According to PBEsol, LaAlSeS (space group No. 6) has a minimum optical phonon frequency ω_min at the Γ point (imaginary modes negative) of 114.2 1/cm.

According to rVV10, PoSe2 (space group C2/m) has a minimum optical phonon frequency ω_min at the Γ point (imaginary modes negative) of 25.13 1/cm.

At the PBEsol level, Hf₂Ti₂CN (space group No. 6) shows a minimum optical phonon frequency ω_min at the Γ point (imaginary modes negative) of 63.34 1/cm, an electron-phonon coupling parameter of 0.346 and an electron mean free path (EMFP) at 300 K of 5.375 nm.

At the optB88-vdW level, Hf₃Te₅Se (space group No. 146) shows a minimum optical phonon frequency ω_min at the Γ point (imaginary modes negative) of 55.93 1/cm.